crystal, case, theory, remark, quadrupole coupling C_Q of ¹⁷O [MHz], field-gradient asymmetry η
amorphous GaZnO_x (Ga/Zn = 5/1), "O atom (bonded to 3 Ga at 1.85 to 1.99 Å), undefected host, quenched structure no. 5", r2SCAN meta-GGA, such values missed their lab check; a learned potential made the glass, 6.33, 0.19
amorphous In-Ga oxide (In:Ga = 1:2), "O atom (of a hydroxyl; neighbours Ga at 1.92 Å (which has 4 O), In at 2.13 Å (6 O); H at 0.976 Å; 0.98 Å from the defect) at interstitial H (charge +1; as a hydroxyl; nearest metals Ga at 2.5 Å, In at 2.6 Å, Ga at 2.7 Å, Ga at 2.8 Å and In at 3.2 Å)", LAK on r2SCAN geometries, such values missed their lab check; a learned potential made the glass, 6.73, 0.87